According to DFT (r2SCAN), C migration along the Σ9 (221)[1-10] symmetrical tilt grain boundary in fcc Cu (remark: this method missed its lab check) has an E_m(C_i) along [1-10] of 0.37 eV and an E_m(C_i) along [11-4] of 1.19 eV.

According to DFT (r2SCAN), C diffusion along the coincidence interface of Ru(0001) with Ta-terminated WC-type TaN(0001) (matched at 16:13 surface cells, rotated by 13.9°, TaN strained by 2.2% and 2.2%) (remark: this method missed its lab check; an idealized interface) has an E_m(C_i) along [2-1-10] of 2.88 eV and an E_m(C_i) along [01-10] of 2.88 eV.

According to DFT-PBEsol, C diffusion along the coincidence interface of Cu(111) with Si-terminated 3C-SiC(111) (matched at 13:9 surface cells, rotated by 13.9°, SiC strained by -1.4% and -1.4%) (remark: the same calculation in r2SCAN missed its lab check; an idealized interface) has an E_m(C_i) along [-101] of 0.77 eV and an E_m(C_i) along [1-21] of 0.77 eV.

According to DFT-PBEsol, boundary diffusion of C along the Σ13 (431)[-111] symmetric tilt GB in body-centered cubic Mo (remark: the same calculation in r2SCAN missed its lab check) has an E_m(C_i) along [-111] of 0.71 eV and an E_m(C_i) along [2-57] of 1.85 eV.

According to RPBE+D4, C diffusion along the coincidence interface of Mo(110) with two sheets of graphene (16:22 surface unit cell match, twist angle 6.2°, graphene strain -0.1% and -2.6%) (remark: the same calculation in r2SCAN missed its lab check; an idealized interface; some host atoms leave their sites in the lowest form; its electronic state is unsure; its dispersion energy is unsure) has an E_m(C_i) along [-111] of 1.50 eV and an E_m(C_i) along [1-12] of 1.50 eV.

According to RPBE, grain boundary diffusion of C along the Σ5 (210)[001] symmetric tilt grain boundary in fcc Au (remark: the same calculation in r2SCAN missed its lab check) has an E_m(C_i) along [001] of 0.39 eV and an E_m(C_i) along [1-20] of 0.46 eV.

According to DFT-PBEsol, C diffusion along the coincidence interface of Rh(111) with N-terminated wurtzite AlN(000-1) (matched at 4:3 surface cells, rotated by 30°, AlN strained by -0.1% and -0.1%) (remark: the same calculation in r2SCAN missed its lab check; an idealized interface) has an E_m(C_i) along [-101] of 1.40 eV and an E_m(C_i) along [1-21] of 1.40 eV.